Formula & System & Functional & Remark & Thermochemical threshold at 0 K [eV] \\
\hline
polar dissociation of an isolated IrH(CO)₂ molecule to IrH(CO)⁻ and CO⁺ by electron impact & - & CCSD(T)//ωB97X-D3(BJ) & not checked against measurements; includes a large, rough spin-orbit shift & 13.94 \\
electron-induced fragmentation of gas-phase GaBr into Br⁺, a neutral gallium atom and 2 outgoing electrons & - & r2SCAN-D4//ωB97X-D3(BJ) & not checked against measurements & 16.06 \\
dissociative electron attachment to gas-phase RuOCl₃ yielding O⁻ and RuCl₃ & - & B2GP-PLYP-D3(BJ)//ωB97X-D3(BJ) & not checked against measurements & 3.21 \\
gas-phase ion-pair formation e⁻ + Si(NMe2)3(OiPr) → Si(NMe2)3⁺ + OiPr⁻ + e⁻ & - & PBE0-D3(BJ)//ωB97X-D3(BJ) & not checked against measurements & 8.33 \\
gas-phase dissociative ionization e⁻ + NHiPr → (CH3)2CNH + H⁺ + 2 e⁻ & parent molecule: isopropylaminyl radical & r2SCAN-D4//ωB97X-D3(BJ) & not checked against measurements & 14.72 \\
the gas-phase dissociative ionization e⁻ + ReO3Cl → ReO3 + Cl⁺ + 2 e⁻ & - & PBE0-D3(BJ)//ωB97X-D3(BJ) & not checked against measurements & 17.20 \\
gas-phase dissociative ionization e⁻ + Ru(EtCp)2 → Ru(EtCp) + EtCp⁺ + 2 e⁻ & - & r2SCAN-D4//ωB97X-D3(BJ) & not checked against measurements; a ground state's spin is unsure & 13.57 \\
dissociative electron attachment to gas-phase WO₂Cl yielding O⁻ and WOCl & - & r2SCAN-D4//ωB97X-D3(BJ) & not checked against measurements & 5.84 \\
H atom elimination upon electron attachment to isolated C₂H₅F yielding CH₂FCH₂⁻ as fragments held weakly together & parent molecule: fluoroethane & B2GP-PLYP-D3(BJ)//ωB97X-D3(BJ) & not checked against measurements & 2.44 \\
dissociative ionization of gaseous CrO(OH) to CrO⁺ + OH + 2e⁻ by electron impact & - & ωB97M-V//ωB97X-D3(BJ) & not checked against measurements; unsure, as CCSD(T) disagrees & 12.54 \\
the gas-phase dissociative electron attachment e⁻ + V(OMe)3 → V(OMe)2 + OCH3⁻ & - & PBE0-D3(BJ)//ωB97X-D3(BJ) & not checked against measurements & 1.85 \\
gas-phase dissociative ionization e⁻ + GeMeBr3 → GeMeBr2 + Br⁺ + 2 e⁻ & - & ωB97M-V//ωB97X-D3(BJ) & not checked against measurements & 14.97 \\
the gas-phase dissociative electron attachment e⁻ + SeI4 → SeI3 + I⁻ & - & r2SCAN-D4//ωB97X-D3(BJ) & not checked against measurements & -2.42 \\
gas-phase dissociative ionization e⁻ + Si(OH)(OtBu)3 → Si(OtBu)3 + OH⁺ + 2 e⁻ & - & B2GP-PLYP-D3(BJ)//ωB97X-D3(BJ) & not checked against measurements & 18.78 \\
the gas-phase dissociative electron attachment e⁻ + Zr(NH2)2(NMe2)2 → Zr(NH2)2(NMe2) + NMe2⁻ & - & ωB97M-V//ωB97X-D3(BJ) & not checked against measurements & 3.26 \\
gas-phase ion-pair formation e⁻ + SiMe(OSiH3) → Si(OSiH3)⁺ + CH3⁻ + e⁻ & - & B2GP-PLYP-D3(BJ)//ωB97X-D3(BJ) & not checked against measurements & 9.30 \\